DFT results

* the gas-phase dissociative electron attachment e⁻ + Zr(tBu)Cl3 → ZrCl3 + tBu⁻: B2GP-PLYP-D3(BJ)//ωB97X-D3(BJ) (remark: not checked against measurements) thermodynamic energy threshold E_thr at 0 K 2.89 eV
* the gas-phase ion-pair formation e⁻ + AlH3(OMe2) → AlH2(OMe2)⁺ + H⁻ + e⁻: ωB97M-V//ωB97X-D3(BJ) (remark: not checked against measurements) thermodynamic energy threshold E_thr at 0 K 8.14 eV
* gas-phase dissociative ionization e⁻ + Si(OH)(OtBu)3 → Si(OH)(OtBu)2⁺ + OtBu + 2 e⁻: B2GP-PLYP-D3(BJ)//ωB97X-D3(BJ) (remark: not checked against measurements) thermodynamic energy threshold E_thr at 0 K 11.09 eV
* gas-phase dissociative ionization e⁻ + Zr(SiMe3)Cl3 → ZrCl3⁺ + SiMe3 + 2 e⁻: PBE0-D3(BJ)//ωB97X-D3(BJ) (remark: not checked against measurements) thermodynamic energy threshold E_thr at 0 K 10.18 eV